Calculated properties

When ZnTe (zincblende, F-43m) is measured, the density is 5.636 g/cm³.
Task: estimate the PBEsol result for rock-salt ZnTe in Fm-3m.
Answer: ρ$_{calc}$ 7.091 g/cm3, nearest-neighbor distance averaged over all atoms 2.827 Å, a-axis lattice constant 5.654 Å and mean Zn-site bond distance (CN = 6) 2.827 Å

Task: estimate the r²SCAN result for Au5Al3 in Cmmm.
Answer: ρ$_{calc}$ 13.47 g/cm3, nearest-neighbor distance averaged over all atoms 2.720 Å, a-axis lattice constant 6.829 Å, lattice parameter b 8.766 Å, unit-cell parameter c 4.391 Å and mean radius of the first coordination shell around the gold site 2.896 Å